First-principles data

## monoclinic ZrO2 (space group P21/c), Ge on Zr's site next to Ti on Zr's site, charge +1, spin 1/2, about C1 symmetry, nucleus: Ge with 5 O at 1.86 to 1.97 Å, part of the defect, 2.82 Å from the atom with the most spin
DD-PBE0 on HSE06 geometries results
remark: a lower, rearranged state exists; the isotropic part lacks core polarization
isotropic ⁷³Ge hyperfine coupling a: 4.33 MHz
axial ⁷³Ge hyperfine coupling b (A∥ = a + 2b): 0.14 MHz

## (0001) face of beta-Si3N4 carrying 6.0 NH2 sites and 6.0 NH sites per nm², band of the Mo-N stretch of N bonded to Mo and Si (mixed with the twist of NH2 bonded to two Si; Si-N stretch of N bonded to Mo and Si; one mode per cell) at the reacting site after the step N-MoF5* + N2H4 → N-MoF4(NHNH2)* + HF (earlier: MoF6 binds at N-H and loses F as HF; one surface proton had also moved), 1.5 nm² cell
PBEsol results
remark: the product may have lower forms
mean length of the stretching bonds: 1.776 Å

## 1.3×10²¹ cm⁻³ Tl-doped SiC (polytype 4H, P63mc, C-site dopant fraction 2.78%), periodic array of neutral dopants, site beside 4 Si (hexagonal), at the undoped r2SCAN lattice, a competing form, moved to the site beside 4 Si (quasi-cubic), site symmetry 3m
r2SCAN results
remark: not checked against measurements
energy relative to the preferred form with site symmetry 3m: 0.14 eV
mean nearest-neighbor distance of Tl: 2.282 Å
shortest nearest-neighbor distance of Tl: 2.258 Å
longest nearest-neighbor distance of Tl: 2.290 Å
displacement of Tl from the lattice site: 0.08 Å
magnetic moment per dopant: 0.65 μB

## monoclinic gallia, N-N pair (N_O–N_O), charge +2, at a 3-fold site of O, Ci symmetry, local vibrational mode: the only one, mainly a stretch of N-N
HSE06 at r2SCAN's lattice results
remark: its lab check passed, but had no case like this
harmonic wavenumber: 1643 cm-1

## a shorted capacitor of polar (Pca21) ZrO2 (001) between Ti-ended TiN(111) electrodes, 8 cation planes thick, rock-salt TiN strained to fit the film, abrupt single-domain model, polarization counted from cubic fluorite, with 1/2 O removed for each outermost cation at its top interface, at the bottom electrode
r2SCAN+rVV10 results
remark: this method missed its lab check; a band edge is near the Fermi level in r2SCAN+rVV10, so carriers may spill into the film; includes any change in the interface's bonding
effective screening length: 0.025 Å

## crystalline BAs (F-43m) containing 6.25 Si_As impurities per hundred As sites (2.3×10²¹ cm⁻³), periodic array of neutral dopants, at the undoped r2SCAN lattice, no spin-orbit coupling
TASK on r2SCAN geometries results
remark: not checked against measurements
shift of the valence band edge on doping (aligned at the host's cores): 0.204 eV
spectral weight kept by the valence band edge: 98 %
share of the valence band edge on Si: 4.3 %
shift of the conduction band edge on doping (aligned at the host's cores): 0.117 eV
spectral weight kept by the conduction band edge: 99 %
share of the conduction band edge on Si: 2.3 %

## gas-phase reaction WH2Cl4 + H2 → WH3Cl3 + HCl
ωB97X-D3(BJ) results
W-Cl distance (reacting bond in the first reactant): 2.29 Å
W-Cl Mayer bond order (reacting bond in the first reactant): 1.09
Hirshfeld charge on the W in the first reactant: 0.48 e
H-H distance (reacting bond in the second reactant): 0.76 Å
H-H Mayer bond order (reacting bond in the second reactant): 1.00

## a regular Hf-O bond near the interface of monoclinic HfO2(001) on amorphous SiO2, 0.3 Å into the monoclinic HfO2 from interface 1, total charge 0, reaction: Hf-O + H2S → Hf-SH + H-O
HISS + transition-state theory with a kT/h prefactor results
remark: one path at one site in one model; not checked against measurements
log10 of the zero-point-corrected forward rate per second (at 125 °C): 3.5
log10 of the zero-point-corrected forward rate per second (at 400 °C): 7.5
log10 of the zero-point-corrected reverse rate per second (at 125 °C): 7.2
log10 of the zero-point-corrected reverse rate per second (at 400 °C): 9.7